crystal	system	method	remark	result
CO adsorbed on bare GaSb(110)	coverage 0.63 per nm², intact	RPBE-D3//r2SCAN+rVV10	the same calculation in r2SCAN+rVV10 missed its lab check	adsorption energy (negative if bound) -0.31 eV
Ta(NtBu)(NEt2)3 adsorbed on a free monolayer of WS2	undissociated, 0.72 molecules/nm²	ωB97M-V//r2SCAN+rVV10	not checked against measurements	adsorption energy (negative if bound) -1.26 eV
SF6 on fluorinated cubic bixbyite Y2O3(111) with F_br at 3.1 nm⁻²	undissociated, 0.52 molecules/nm²	HSE06-D3//r2SCAN+rVV10	not checked against measurements	adsorption energy (negative if bound) -0.49 eV
HCHO adsorbed on O-precovered Ru(0001) with 11.8 O atoms per nm²	surface cell area 1.02 nm²	optB88-vdW//rev-vdW-DF2	the same calculation in rev-vdW-DF2 missed its lab check on clean surfaces	adsorption energy E_ads (negative = bound) -0.46 eV; E_ads − E_ads(clean surface), positive if weaker 0.90 eV
Zn(C2H5)2 on C2H5-precovered Rh(111) (5.0 C2H5/nm²)	surface cell area 1.01 nm²	rev-vdW-DF2	this method missed its lab check on clean surfaces; an adsorbed state may be short-lived; only a state on top of the layer, and a chemisorbed one may have been missed	adsorption energy E_ads (negative = bound) -0.54 eV
I adatom on CO-precovered, Si-terminated Mo3Si(110) (3.0 CO per nm²)	surface cell area 1.35 nm²	RPBE//rev-vdW-DF2	the same calculation in rev-vdW-DF2 missed its lab check on clean surfaces	adsorption energy E_ads (negative = bound) -2.04 eV; E_ads − E_ads(clean surface), positive if weaker -0.01 eV
CoCl2 adsorbed on Al/Co-terminated CoAl(110) precovered with 6.6 H per nm²	0.91 nm² cell	optB88-vdW//rev-vdW-DF2	the same calculation in rev-vdW-DF2 missed its lab check on clean surfaces	adsorption energy E_ads (negative = bound) -2.69 eV
SiHCl3 adsorbed on chlorinated rutile TiO2(110), with 2.6 terminal Cl and 2.6 bridging Cl per nm²	coverage 0.87 per nm², intact	rev-vdW-DF2//r2SCAN+rVV10	not checked against measurements; depends on the slab's thickness	adsorption energy (negative if bound) -0.53 eV